Formula & Space group & Case & Functional & Remark & Result \\
\hline
H-adsorbed cubic TaN(100) (θ = 7.8 H/nm², initially adsorbate-free surface) & - & 0.77 nm² cell & r2SCAN+rVV10 & a rebuilt layer, which a real surface needn't reach; from a provisional projection; r2SCAN+rVV10's magnetism here may be an artefact; the starting surface has a lower form & ⟨ICOHP⟩ of H–Ta bonds, added H bound to 2 Ta -2.51 eV; average H–Ta ICOBI of added H atoms coordinated to 2 Ta 0.37 \\
bare Rh(111) substrate & - & ordered monolayer of the sulfonic acid C4H10O3S (R-SO3H → RSO3* + ½ H2, R = butyl), 4.02 molecules per nm², 1 per cell & optB88-vdW on rev-vdW-DF2 geometries & not checked against measurements & energy of reaction per attached molecule starting from the unfunctionalised substrate and the gas (negative if downhill) -1.60 eV \\
a-SiOCN containing 11 at.% H (Si$_{40}$O$_{40}$N$_{18}$C$_{10}$H$_{14}$ cell) & - & reaction Si-C + HBr → Si-Br + H-C of one molecule with one Si-C bond, at one 2.03 Å bond picked for a low transition state, with the attacked Si bonded to 1 O, 1 N and 2 C, and the leaving C to 4 Si at angles of 99°, 115° and 116° to the bond, in the product & r2SCAN+rVV10 & the glass is a bond-switching model & net Bader charge of the silicon atom under attack 2.87 e; QTAIM charge of the leaving C atom -2.17 e; Bader effective charge of the Br atom originating from the molecule -0.64 e; atoms-in-molecules (AIM) net charge of the transferred hydrogen 0.07 e \\
amorphous Ga-Zn-O with Ga:Zn = 2:1 & - & O atom (bonded to 2 Ga; 3.47 Å from the defect) at an O vacancy (charge 0; the missing O was bonded to 2 Ga and 1 Zn; nearest metals Ga at 1.7 Å, Zn at 1.7 Å, Ga at 2.4 Å, Ga at 3.2 Å and Ga at 3.5 Å) & r2SCAN meta-GGA & not checked against measurements; a learned potential made the glass; with the core hole its sign may differ & initial-state O 1s core-level binding energy shift relative to the O average in the defect-free film -0.65 eV; O 1s binding energy shift in the initial-state approximation, relative to the same atom without the defect 0.01 eV \\
amorphous In-Zn-O with In:Zn = 2:1 & - & O atom (bonded to 3 In and 1 Zn; 3.43 Å from the defect) at an O vacancy holding two H (charge 0; as two H on metals; the missing O was bonded to 4 In; nearest metals In at 2.1 Å, In at 2.3 Å, In at 2.4 Å, In at 2.8 Å and Zn at 3.7 Å) & r2SCAN meta-GGA & not checked against measurements; a learned potential made the glass; with the core hole its sign may differ & initial-state O 1s core-level binding energy shift relative to the O average in the defect-free film -0.04 eV; O 1s binding energy shift in the initial-state approximation, relative to the same atom without the defect -0.04 eV \\
clean AlN(10$\bar{1}$0) & - & F atom (in C5H2F5O2; bonded to C; one of 4 alike) of reacted hexafluoroacetylacetone (enol) (split into C5H2F5O2 (on Al and N) and F (on Al)), coverage 1.08 per nm² & r2SCAN ΔSCF on r2SCAN+rVV10 geometries & not checked against measurements; other products may be lower & core-level F 1s binding-energy shift relative to F bonded to C in gaseous Hhfac, a mean over 6 such atoms -1.07 eV; initial-state part of the F 1s shift (relative to F bonded to C in gaseous Hhfac, a mean over 6 such atoms) 0.12 eV; final-state (screening) part of the F 1s shift (relative to F bonded to C in gaseous Hhfac, a mean over 6 such atoms) -1.19 eV \\
fluorinated anatase TiO$_{2}$(101), with 10.3 F per nm² & - & ligand transfer F* + AlCl(CH3)2 → CH3* + AlFCl(CH3), which hands CH3 to a top Ti atom (originally bonded to 4 O and 2 F), 1.16 nm² cell & transition-state theory on rev-vdW-DF2//r2SCAN+rVV10 & r2SCAN+rVV10 missed its lab check on barriers; a higher saddle may lie on the way; the path was followed in a higher electronic state; the products lie above the transition state & log10 of the rate of passing over the activation barrier in s⁻¹ per available site, gas reactant at 1 Torr, 150 °C -2.3; log10 of the rate of passing over the activation barrier in s⁻¹ per available site, gas reactant at 1 Torr, 250 °C -2.0; log10 of the rate of passing over the activation barrier in s⁻¹ per available site, gas reactant at 1 Torr, 350 °C -1.9 \\
Al$_{2}$SSe$_{2}$ monolayer, α-In$_{2}$Se$_{3}$ structure, sulfur-aluminum-selenium-aluminum-selenium from the bottom & - & the polar form is the one with its fourfold metal below, in the reversed form with its fourfold metal above, on the polar form's lattice & r2SCAN meta-GGA & not checked against measurements & calculated electronic band gap 2.23 eV \\
OH-terminated amorphous InGaZnO$_{4}$ (6.9 OH nm⁻²) & - & band of the antisymmetric deformation of CH3 bonded to Sn (6 modes per cell) at the reacting site before the step O-SnMe3* + H2O → O-SnMe2(OH)* + CH4 (earlier: SnMe4 binds at O-H and loses Me as CH4), 1.2 nm² cell & rev-vdW-DF2 & such values missed their lab check in r2SCAN+rVV10; one small patch, and a learned potential made the glass & ω$_{harm}$ (intensity-weighted mean) 1399 cm⁻¹ \\
an As vacancy with added F near the interface of Al2O3 on As-terminated GaAs(001) & - & 0.7 Å into the GaAs from interface 1, the upper As-terminated (001) face of GaAs against Al2O3 & r2SCAN meta-GGA & one site in one model; the defect moves or rebonds away from this site; includes a wider rearrangement of the stack; its depth differs with its charge; not checked against measurements & energy gained by binding F, relative to interstitial F 8.9 Å into GaAs, for E$_{F}$ at the GaAs valence-band edge 3.98 eV \\
one Pb atom on free-standing graphene with a divacancy whose 4 rim atoms are replaced by N and O in turn & - & - & rev-vdW-DF2 on r2SCAN+rVV10 geometries & the same calculation in r2SCAN+rVV10 missed its lab check & adsorption energy at the most stable site, relative to the isolated atom (positive = bound) 2.22 eV; saddle-point energy for passing through, measured from the free-atom limit 0.36 eV; most favorable site energy, adatom on the perfect sheet as reference -1.75 eV; transition-state energy for passing through the sheet, relative to an adatom on the pristine sheet 0.83 eV \\
monoclinic HfO2 & P21/c & Si on Hf's site next to interstitial Li, charge -1, atom: O with 1 Si at 1.71 Å and 2 Hf at 2.06 to 2.12 Å, 1.7 Å from the defect & HSE06 ΔSCF on r2SCAN geometries & such values missed their lab check & O 1s BE shift referenced to the same crystallographic site in the pristine host 0.34 eV; O 1s core-level binding energy shift relative to the average over O sites in the perfect crystal 0.08 eV \\
bare Au(111) & - & ordered monolayer of the amine C12H27N (R-NH2 → RNH2*, R = dodecyl), 5.49 molecules per nm², 2 per cell & rev-vdW-DF2 & this kind of calculation missed its lab check; such changes were mostly too negative; without the herringbone reconstruction; not every molecule is bonded to the surface & work-function modification Δϕ due to the coating -2.14 eV \\
Mg-doped 3C-SiC (F-43m) with 3.12% of the C sites substituted (1.5×10²¹ cm⁻³) & - & periodic array of neutral dopants, at the undoped r2SCAN lattice, site symmetry 3m, no spin-orbit coupling & TASK on r2SCAN geometries & not checked against measurements; another form is close in energy, and other methods may prefer it & doping-induced shift of the lowest level of the split conduction band edge -0.434 eV; spectral weight (split conduction band edge, lowest level) 17 %; doping-induced shift of the second-lowest level of the split conduction band edge -0.013 eV; unfolding weight of the second CBM sublevel in order of increasing energy 48 %; ΔE on doping (3rd-lowest sublevel of the split CB edge) 0.061 eV; spectral weight of the third-lowest CBM-derived level 31 % \\
hydroxylated h-La$_{2}$O$_{3}$(0001) with 10.0 OH nm⁻² & - & O atom (in C3H8AlO2; bonded to H and Al; accepting an H bond from O) of the adsorbed product of the step O-AlMe(OiPr)* + H2O → O-Al(OH)(OiPr)* + CH4 (earlier: AlMe2(OiPr) monomer binds at O-H and loses Me as CH4), coverage 0.83 per nm² & PBEsol ΔSCF on r2SCAN+rVV10 geometries & its lab check passed, but had no case like this; one of several forms of this termination; the surface is metastable, as it has a lower form; the product may have lower forms; a little less sure, as it converged slowly & binding energy E$_{b}$ of the oxygen 1s level with respect to the vacuum level of the surface without adsorbates (calibrated to one measured line) 535.78 eV \\
a free-standing (001) film of 6 cation layers cut from antipolar orthorhombic (Pbca) Hf0.5Zr0.5O2 & - & indexed on a 10.0 × 5.2 × 5.1 Å cell, Hf and Zr in alternate planes, bare, doped with 2 Gd for Hf and 1 O vacancy per 53 Å² cell, dopants in the outermost cation layer & r2SCAN+rVV10 & not checked against measurements; includes a lasting rearrangement of the host; the k-mesh can miss a band edge; 4f levels left out & vacuum level on the side nearer the dopants minus the valence band edge energy 6.80 eV; IP (far surface) 6.97 eV; dopant-side electron affinity 2.92 eV; electron affinity of the far surface 3.09 eV; calculated electronic band gap (counting any surface states) 3.88 eV \\